Crystal, Space group, Theory, Result, lab value
BaP2TeO8, C2/m, r²SCAN shifted to the HSE06 gap, refractive index at 589 nm (nearly perpendicular to the bc plane) 1.84; refractive index at 589 nm (along b) 1.90; refractive index at 589 nm (at 10° from c) 1.94, -
C6H24Cl6N3Sb, P-1, r²SCAN+rVV10 shifted to the HSE06 gap, refractive index at 589 nm (at 30° from c) 1.72; refractive index at 589 nm (at 51° from b) 1.74; refractive index at 589 nm (at 26° from a) 1.78, -
Li3PaPb2S6, No. 12, r²SCAN shifted to the HSE06 gap, refractive index at 589 nm (nearly perpendicular to the ab plane) 2.55; refractive index at 589 nm (at 7° from a) 2.74; refractive index at 589 nm (along b) 2.78, -
F4LiOV, No. 14, r²SCAN shifted to the HSE06 gap, refractive index at 589 nm (at 8° from c) 1.67; refractive index at 589 nm (nearly perpendicular to the bc plane) 1.76; refractive index at 589 nm (along b) 1.80, -
Tl2OsBr4Cl2, C2/m, r²SCAN+rVV10 shifted to the HSE06 gap, refractive index at 589 nm (along b) 2.51; refractive index at 589 nm (at 4° from c) 2.52; refractive index at 589 nm (nearly perpendicular to the bc plane) 2.58, -
HfMgN2, No. 141, r²SCAN shifted to the HSE06 gap, refractive index at 589 nm (across c) 2.81; refractive index at 589 nm (along c) 2.74, -
MnO2, No. 166, r²SCAN+U+rVV10 shifted to the HSE06 gap, refractive index at 589 nm (across c) 2.82; refractive index at 589 nm (along c) 2.23, "MnO2 (phase not stated): refractive index 2.25 (at 589 nm); MnO2 (pyrolusite, P42/mnm): refractive index 2.4 (at 589 nm)"
K2V3O8, P4bm, r²SCAN+U shifted to the HSE06 gap, refractive index at 589 nm (across c) 1.97; refractive index at 589 nm (along c) 1.95, -